Calculated properties

bond scission of adsorbed CH3CH(CH)NC(CH3)NCH(CH2)CH3 that gives CH3CH(CH)NC(CH3)NCH(CH)CH3* and H* on cobalt (0001) by optB88-vdW//rev-vdW-DF2 (remark: not checked against measurements) → energy of reaction with all species adsorbed separately -0.17 eV